Simulation summary

Crystal	Space group	Method	Result
Sn$_2$BO$_3$Br	P321, #150	DFT-HSE06	elastic stiffness coefficient c$_{33}$ 38.38 GPa; elastic stiffness coefficient c$_{44}$ 14.13 GPa; Poisson's ratio (Hill) 0.298; polycrystalline longitudinal sound velocity 3.551 km s⁻¹; polycrystalline transverse sound velocity 1.906 km s⁻¹; Debye temperature Θ$_D$ from the average sound velocity 234.6 K
YBr$_3$	R$\bar{3}$, #148	HSE06+D3	elastic stiffness coefficient c$_{33}$ 10.82 GPa; elastic stiffness coefficient c$_{44}$ 2.19 GPa; Poisson's ratio (Hill) 0.290